Computed values

Task: estimate the PET-OMAD-S (machine-learned potential) result for ordered Sc<sub>0.8</sub>In<sub>0.2</sub>N (I4/m, #87).
Answer: K<sub>0</sub> 197 GPa

Q: What does MACE-MPA-0 (machine-learned potential) give for Mg2HfTiO6 (P4/mmm)?
A: The K<sub>0</sub> is 184 GPa.

Q: What does PET-OMat-S (machine-learned potential) give for Co<sub>2</sub>IrPtNi<sub>4</sub>Si<sub>8</sub> (Pm, #6)?
A: The K<sub>0</sub> is 176 GPa.

Task: estimate the MACE-MPA-0 (machine-learned potential) result for MnFeTi<sub>4</sub>O<sub>8</sub> (F-43m, #216).
Answer: K<sub>0</sub> 151 GPa